DFT results

r2SCAN+rVV10 run on Ga(CO3)F in C2221 finished: net spin moment = 0.00 μ_B/atom
HSE06+D3 run on AgRuO(PO4) in Pnna (remark: the magnetic order is undecided) finished: net spin moment = 0.00 μ_B/atom
r2SCAN+rVV10 run on V3NiSb5 in Pmma finished: net spin moment = 0.00 μ_B/atom
r²SCAN run on Rb2SrBeH6 in P-1 finished: net spin moment = 0.00 μ_B/atom
r²SCAN run on LiLa3Rh8 in R3m finished: net spin moment = 0.00 μ_B/atom
r2SCAN+rVV10 run on LaBi3O6 in I-42m finished: net spin moment = 0.00 μ_B/atom
rev-vdW-DF2 run on (CH3Cl)2(Cl2) in P21/c finished: net spin moment = 0.00 μ_B/atom
r2SCAN+U run on Rb7Mn2I11 in C2/c (remark: the magnetic order is undecided) finished: net spin moment = 0.00 μ_B/atom
HSE run on BaMgFe4O8 in P-31m finished: net spin moment = 0.00 μ_B/atom
HSE run on Cu4Fe2O5 in C2 finished: net spin moment = 0.00 μ_B/atom
r²SCAN run on TaRe4C5 in Amm2 finished: net spin moment = 0.00 μ_B/atom
r2SCAN+U+rVV10 run on Cu3O4 in P21/c finished: net spin moment = 0.00 μ_B/atom
HSE06+D3 run on MgNiFeSnSe4 in Pmm2 (remark: the magnetic order is undecided) finished: net spin moment = 0.08 μ_B/atom
r2SCAN+rVV10 run on SnMo2O5 in P21/c finished: net spin moment = 0.00 μ_B/atom
r²SCAN run on RbSrNbO4 in P212121 finished: net spin moment = 0.00 μ_B/atom
r2SCAN+rVV10 run on Bi2NbO5 in P21/c finished: net spin moment = 0.00 μ_B/atom